Crystal; System; Method; Remark; Lower bound on the transition state's imaginary frequency [cm-1]
α-cristobalite SiO2(101) slab terminated by 4.9 single Si–OH groups per nm² of surface; "etch step H(g) → H (on the site's own Si), with the surface's Si-C parted (the first reaction of H• near the Si-O back bond of (*CH2)2(*O)SiF; CH2 in place of two of the site's O neighbours), 1.63 nm² surface cell"; r2SCAN+rVV10; so low a frequency is only rough; 182